Calculated properties

formula; symmetry; case; theory; computed band gap [eV]; observed
Ir6 Ti1 V1; P6̄m2; -; HSE; 0.00; -
Zr4AlN5; R-3m; -; HSE; 0.00; -
Cl6 W1; R3̄; at 1.5 GPa; vdW-DF-C09; 1.28; -
Ge1 Hg1 Li2 S2 Te2; C2; -; M06; 2.57; -
Cu1 Ga4 Ir3 La2; P4̄m2; +2% biaxial strain in the (110) plane; r2SCAN+SOC; 0.00; -
Ni9 Ti1 Y1 Zr1; R3m; +2% biaxial strain in the (0001) plane, other dimensions held; HSE; 0.00; -
Pt1 Se2 Ta1 Te2; -; freestanding sheet; optB86b-vdW; 0.00; -
Cu1 La3 S7 Zr1; P6₃; -1.2% biaxial strain in the (10-10) plane; HSE; 2.81; -
double perovskite Ba₂CdWO₆; -; -; HSE; 4.04; -
Zr4S5Se2Te; P3m1; at 6 GPa; HSE06+D3(BJ); 0.00; -
Sn4 Te5 Zn1; R3̄m; -; HSE; 0.00; -
1T-NbSe2; P-3m1; +2.4% uniaxial strain along [1-100], other dimensions held; HSE06+D3(BJ); 0.00; unstrained NbSe2 (P63/mmc): band gap = 0 eV (a metal, no gap)